First-principles data

formula & space group & system & method & remark & result & lab value \\
\hline
B2NP & Pmn21, #31 & - & LDA (VWN) & doubtful: the gap is so narrow that the bands may be inverted & CBM effective mass 0.71 m_0 & - \\
Cu2InLaO4 & P-3m1, #164 & (0001) plane strained biaxially by -3% & r2SCAN+rVV10 & - & energy difference ΔE with respect to the unstrained lattice 14.43 meV per atom; direction-averaged in-plane stress σip (positive for tension) -4.982 GPa & - \\
GaIn3S2Se2 & Cm, #8 & pressurized to 1.5 GPa & rVV10 & - & volume per atom 24.3 Å3/atom & - \\
Hf2Si6Ta & C222, #21 & - & DFT (r2SCAN) & - & enthalpy of formation -0.47 eV/atom & - \\
Cd3PbSe4 & Cm, #8 & - & DFT-PBEsol & - & hole effective mass (harmonic mean over directions) 0.604 m_0; GH 10.34 GPa; polycrystalline Young's modulus (Hill) 28.17 GPa; isotropic Poisson ratio (VRH) 0.362; polycrystalline longitudinal elastic wave velocity vl 2.753 km s⁻¹ & - \\
AuZnZr & I4mm, #107 & - & DFT (r2SCAN) & - & lowest optical-branch frequency at the BZ center (negative for an imaginary mode) 116.7 cm⁻¹ & - \\
BaO6PtW & P312, #149 & - & DFT (LDA) & - & theoretical lowest direct bandgap 1.710 eV & - \\
ilmenite-type O3SnZn & R-3, #148 & +3.6% axial strain in the [0001] direction & optB88-vdW & - & energy difference ΔE with respect to the unstrained lattice 7.430 meV per atom; longitudinal stress in uniaxial tension (+) or compression (−) 5.815 GPa & - \\
As2Ga4PSb & I-4, #82 & -1% axial strain in the [110] direction & hybrid DFT (HSE06) & - & theoretical lowest direct bandgap 1.149 eV; energy difference ΔE with respect to the unstrained lattice 0.881 meV per atom; longitudinal stress in uniaxial tension (+) or compression (−) -1.200 GPa & - \\
O8Si3Ti & C2/m, #12 & - & DFT-PBEsol & - & GH 172.9 GPa; polycrystalline Young's modulus (Hill) 428.8 GPa; isotropic Poisson ratio (VRH) 0.240; polycrystalline longitudinal elastic wave velocity vl 10.91 km s⁻¹; aggregate shear-wave velocity VS 6.378 km s⁻¹ & - \\
LiMg2Zr2 & I4/mmm, #139 & - & DFT (r2SCAN) & - & density of states N(E) averaged over approximately EF ± 0.2 eV 0.922 states/eV per atom & - \\
shcherbinaite (O5V2) & - & - & hybrid DFT (HSE06) & - & theoretical bandgap energy 3.42 eV & band gap = 2.3 eV \\
AlGaPt2Zr2 & P-6m2, #187 & - & DFT-PBEsol & - & theoretical bandgap energy 0.00 eV & - \\
ZrNbW2C2 & Pm & - & DFT (r2SCAN) & - & enthalpy of formation -0.40 eV/atom & - \\
PdGa & Pnma & on the lattice of PdSn & PET-MAD-S 1.6 (machine-learned potential) & without LO-TO splitting & highest Γ-point phonon frequency 144 cm⁻¹ & - \\
Br5Cs2MoO & I4mm, #107 & (001) plane strained biaxially by -3% & N12-SX & - & theoretical bandgap energy 2.10 eV & - \\
Rb2ClBr & P4/mmm & - & PET-MAD-S 1.6 (machine-learned potential) & - & volume per atom 39.0 Å3/atom & - \\
AlB2-type TiB2 & P6/mmm & -2.25% uniaxial strain along [11-20], other dimensions held & hybrid DFT (HSE06) & - & density of states N(E) averaged over approximately EF ± 0.2 eV 0.098 states/eV per atom; energy difference ΔE with respect to the unstrained lattice 9.692 meV per atom; longitudinal stress in uniaxial tension (+) or compression (−) -16.86 GPa & - \\
F6NbV & I4/mmm, #139 & +1% uniaxial deformation along [110], cell otherwise fixed & DFT (r2SCAN) & - & net spin moment 0.00 μ_B/atom & - \\
AsILi6O5 & F-43m, #216 & - & hybrid DFT (HSE06) & doubtful: it includes the strain energy of another functional's geometry & enthalpy of formation -1.87 eV/atom & - \\
CdNaTe2Tl & C2/m, #12 & - & DFT-PBEsol & doubtful & static εr 18.6 & - \\
Al2GaZr & I4/mmm, #139 & pressurized to 10 GPa & vdW-DF3-opt1 & - & volume per atom 16.0 Å3/atom & - \\
Cd2Zn3SSe4 & R3m & - & DFT-PBEsol & - & bulk modulus B 61 GPa & - \\
S5V2 & C2/c, #15 & - & r2SCAN+D3(BJ) & - & largest local magnetic moment (spin contribution) 1.799 μ_B & - \\